Al4B4N4As3P [P-6m2], +4.5% biaxial strain in the (0001) plane by PBE+D3(BJ) -> out-of-plane strain normal to (0001) -1.010 %
CdPdMn2Sb2 [R3m] by PET-OMat-S (machine-learned potential) (remark: not the ground state) -> bulk elastic modulus 63 GPa
NiPt3GeSi3 [Pm], at 16 GPa by PBEsol -> unit-cell parameter a 5.336 Å, length of lattice vector b 3.489 Å, lattice parameter c 5.797 Å, calculated density 12.32 g/cm³, average nearest-neighbor distance 2.340 Å
CaPb2 [P63/mmc], -1% biaxial strain in the (0001) plane by PET-OMat-S (machine-learned potential) -> energy difference ΔE with respect to the unstrained lattice 1.887 meV per atom, average of the two in-plane principal stresses (tension taken as positive) -0.926 GPa